* an extra Nb atom in amorphous InGaZnO4, charge +5, Fermi level at mid-gap, mean over cells' lowest sites: PBEsol on r2SCAN geometries (remark: not checked against measurements; a learned potential made the glass) E<sub>sol</sub> vs. bulk Nb -6.72 eV, insertion energy relative to an isolated Nb atom -14.42 eV
* amorphous Ga-Zn oxide (Ga:Zn = 2:1), Zn atom (bonded to 4 O at 1.97 to 2.02 Å), defect-free, quenched sample 6: r2SCAN with semicore states (remark: such values missed their lab check; a learned potential made the glass; the sign means little, as η is near 1) electric quadrupole interaction constant C_Q(⁶⁷Zn) -6.3 MHz
* amorphous As2Se3, one H2O molecule, at one cell's lowest site, centred 2.62 Å from the nearest atom of the undisturbed glass, closest contact H to Se 2.44 Å: rev-vdW-DF2 on r2SCAN+rVV10 geometries (remark: not checked against measurements; a learned potential made the glass) insertion energy (from the gas phase, negative when bound) -0.47 eV
* hydroxylated α-Al2O3(0001), with 15.3 bridging OH per nm², band of the bend of OH bonded to two Al and Hf (the lower in wavenumber of 2 such; 2 modes per cell) at the reacting site after the step O-H* + HfBr4 → O-HfBr3* + HBr, 1.4 nm² cell: rev-vdW-DF2 (remark: not checked against measurements; the product may have lower forms) out-of-plane IR intensity per cell 15 km/mol
* C_O+H near the a-SiO<sub>2</sub>/a-InGaZnO<sub>4</sub> interface (model 2), within non-crystalline InGaZnO<sub>4</sub>, 1.9 Å from interface no. 1: HSE06 (remark: one site in one model; one charge is only metastable; the glass itself may hold the carrier; includes a wider rearrangement of the stack; its depth differs with its charge; this method missed its lab check) Fermi level above the amorphous InGaZnO<sub>4</sub> VBM at which charge states +3 and +2 have equal formation energy 3.08 eV
* non-crystalline In–Ga–Zn oxide with [In]:[Ga]:[Zn] = 1:3:2, Ga atom (bonded to 5 O; 2.02 Å from the defect) at an O vacancy (charge +2; the missing O was bonded to 2 Ga and 1 Zn; nearest metals Ga at 2.0 Å, Zn at 2.2 Å, Ga at 2.2 Å, Ga at 2.9 Å and Ga at 2.9 Å): LAK on r2SCAN geometries (remark: such values missed their lab check; a learned potential made the glass) C_Q(⁷¹Ga) -15.9 MHz
* tetragonal PbTiO<sub>3</sub> with N replacing O at a head-to-tail 90° (101) domain wall, defect of charge -1 located at (0, 0.5, 0.5) in the paraelectric parent cell, one per 89 Å² of wall area: r2SCAN on r2SCAN+rVV10 geometries (remark: not checked against measurements; the periodic cell distorts the wall's potential step; uncorrected for its images' field, which can attract the wall; a lower bound) ΔE<sub>barrier</sub> for the DW to pass the defect, overall, easier direction 0.167 eV, overall activation energy for the domain wall to cross the defect, harder direction 0.247 eV
* tetragonal InAlP<sub>2</sub> (P-4m2), Ta interstitial (Ta<sub>i</sub>): r2SCAN with HSE06 band edges (remark: a lower state may be missing; spin-orbit coupling matters here, and is left out; less sure for a partly filled d or f shell; a charge may not be stable) (0/-) level relative to the valence band maximum 2.18 eV, (0/-) level's depth below the conduction band minimum 0.09 eV
* indium gallium oxide (amorphous, 2 In per 1 Ga), O atom (bonded to 2 In and 1 Ga; 2.77 Å from the defect) at an O vacancy (charge +2; the missing O was bonded to 3 In and 1 Ga; nearest metals In at 2.4 Å, Ga at 2.5 Å, In at 2.5 Å, In at 2.6 Å and Ga at 3.3 Å): HSE06 on r2SCAN geometries (remark: such values missed their lab check; a learned potential made the glass; includes a lasting rearrangement of the glass) ¹⁷O C_Q 4.12 MHz
* tetragonal (P42/nmc) HfO2 with Al on 6.25% of the cation sites and W on 3.12% of the cation sites, stress-free, one quasi-random Hf29Al2WO64 cell: r2SCAN+rVV10 (remark: the tetragonal cell is distorted, and is tetragonal only on average) O effective coordination number 3.1, d<sub>mean</sub>(O), bond length 2.088 angstrom
* La-substituted Pbca ZrO<sub>2</sub> (antipolar orthorhombic), La/(all cations) = 12.5%, compensating O vacancy site fraction = 3.12%, epitaxially strained to the (111) plane of the polar phase at +2% biaxial strain, in its own lowest-energy orientation, single Zr<sub>28</sub>La<sub>4</sub>O<sub>62</sub> SQS: r²SCAN (remark: not checked against measurements) energy relative to the monoclinic film -16.3 meV per formula unit
* monoclinic hafnium dioxide, S-on-O substitution neighboring a C-on-O substitution (SO–CO), charge +1, spin 1/2, on the O site with 3 Hf at a mean 2.08 Å and the O site with 3 Hf at a mean 2.08 Å, about C1 symmetry, nucleus: Hf with 6 O at 2.04 to 2.29 Å and 1 S at 2.62 Å, 3.44 Å from the atom with the most spin: DD-PBE0 on HSE06 geometries integrated spin magnetization in the atom's Voronoi volume 0.041 electrons
* AlN (P63mc), Cr on Al's site at the threading screw (c-type) dislocation, Burgers vector [0001], line along [0001], lowest core structure found, one defect per 10.0 Å of line: HSE06 on r2SCAN geometries (remark: the same calculation in r2SCAN missed its lab check in Si) binding energy to the dislocation (positive = attractive) at a Fermi level 1.8 eV above the VBM 1.33 eV, binding energy to the dislocation (positive = attractive) at a Fermi level 3.94 eV above the VBM 2.96 eV
* gaseous Cr(CO)5(PF3), name: pentacarbonyl(trifluorophosphine)chromium: G0W0@ωB97X-D3(BJ)//ωB97X-D3(BJ) (remark: not checked against measurements) E<sub>B</sub> of occupied level 13 (numbered from the HOMO, degenerate levels grouped) 19.2 eV, E<sub>B</sub> of occupied level 14 (numbered from the HOMO, degenerate levels grouped) 19.3 eV, E<sub>B</sub> of occupied level 15 (numbered from the HOMO, degenerate levels grouped) 20.0 eV, E<sub>B</sub> of occupied level 16 (numbered from the HOMO, degenerate levels grouped) 22.7 eV, E<sub>B</sub> of occupied level 17 (numbered from the HOMO, degenerate levels grouped) 34.9 eV, E<sub>B</sub> of occupied level 18 (numbered from the HOMO, degenerate levels grouped) 38.5 eV
* gallium zinc oxide (amorphous, 5 Ga per 1 Zn), O atom (bonded to 2 Ga and 1 Zn at 1.82 to 1.93 Å), melt-quench model no. 3, without defects: LAK on r2SCAN geometries (remark: such values missed their lab check; a learned potential made the glass) ¹⁷O C_Q 5.14 MHz
* a 6-atom Ni cluster on bare TaC(100), lowest heaped or upright form: r2SCAN+rVV10 (remark: the heaped form may be barely stable, or a saddle) d<sub>min</sub>(Ni-Ni) in the cluster 2.31 angstrom, shortest distance to a surface C atom 1.84 angstrom, Q<sub>Bader</sub> of the cluster -0.57 e, net Hirshfeld spin moment of the cluster 1.7 μ_B, cluster–support adhesion energy, E<sub>adh</sub> (gas-phase cluster fixed in the adsorbed geometry as reference, positive for binding) 13.32 eV